Computed values

A neutral Zn-on-S antisite defect (next to 1 Cd, 2 Hg and 1 Zn) in orthorhombic ZnHgCdS₃ (Pmm2) (simulation box of 24 atoms) was studied in PBEsol, where its calculated largest eigenvalue gap in the neighborhood of the Fermi level equals 0.539 eV.
Within LDA, hexagonal aluminum diboride (AlB₂) (P6/mmm) is found to have a DOS within ~0.2 eV of EF of 0.124 states/eV per atom.
Mg2Zn2SSeTe2 (P-4) was studied in PBEsol, where its me* equals 0.14 m_e.
Within r2SCAN, trigonal RuNb₂ (112̄0) (P3̄m1) (slab thickness = 6.7 Å) is found to have a work function of 4.50 eV.